Simulation summary

LaOTe2 in #63 | r2SCAN+rVV10 | plasma frequency spread Δω_p (max − min) 8.36 eV